Simulation summary

crystal & symmetry & system & method & remark & result \\
\hline
monoclinic NaBiO₂ & C2/c, #15 & - & GGA-PBEsol & - & calculated bandgap energy 1.1 eV \\
trigonal Pb₃S₂Se & P3̄m1, #164 & Sn at the Pb position (site 1 of 4), substituted fraction x = 1/18 & GGA-PBEsol & - & a-axis length 4.207 Å; unit cell dimension c 20.63 Å; doped-site bond distance d_avg, averaged over the 6 nearest neighbours 2.935 Å; atomic volume change ΔΩ/Ω_0 -0.514 % \\
tetragonal SrAuSi₃ & I4mm, #107 & - & r²SCAN+D3(BJ) & doubtful: it includes the strain energy of another functional's geometry & heat of formation -0.4 eV/atom \\
hexagonal Ti₄HgPbC₂ & P6̄m2, #187 & - & GGA-PBEsol & - & heat of formation -0.7 eV/atom \\
K2Te & Fm-3m & (111) surface, 19.0 Å film & rSCAN & - & ionization potential 3.7 eV \\
Fe4Co2NiPd & Pmma & - & optB88-vdW & - & net spin moment 1.8 Bohr magnetons per atom \\
tetragonal Ta₂RuCo & P4/mmm, #123 & (110) slab, d_slab = 8.5 Å & GGA-PBEsol & - & mean nearest-neighbour distance 2.518 Å; geometric slab thickness excluding atomic radii 6.593 Å; min. internuclear distance 2.451 Å \\
Sb2Se2Te & R-3m & sheet, 1 layer & r²SCAN+D4 & - & heat of formation -0.1 eV/atom \\
trigonal CdZn₃S₄ & P3m1, #156 & Bi at the S position (site 4 of 8), 4.17% Bi-doped & GGA-PBEsol & doubtful: the moment doesn't fit the electron count, so bands are partly filled on this k-mesh & total spin moment m_s of the cell 0.750 μ_B; maximum site-projected spin moment 0.207 μ_B \\
ZrTiSi2 & P21/m & (010) surface, 7.4 Å film & r²SCAN & - & electron work function 3.7 eV \\
tetragonal Sc₄AlN₅ & I4/mmm, #139 & (110) slab, d_slab = 4.4 Å & GGA-PBEsol & - & mean nearest-neighbour distance 2.066 Å; geometric slab thickness excluding atomic radii 2.199 Å; min. internuclear distance 1.943 Å \\
Co & Fm-3m & (001) surface, 12.1 Å film & revPBE & - & net spin moment 1.7 Bohr magnetons per atom \\